1. MoTe<sub>2</sub> (molybdenum ditelluride), nanosheet: HSE06@PBE electron affinity 3.43 eV